Q: What does HSE give for SrCu₃ in P6₃/mmc, No. 194 (remark: doubtful: it includes the strain energy of another functional's geometry)?
A: The enthalpy of formation is -0.05 eV/atom.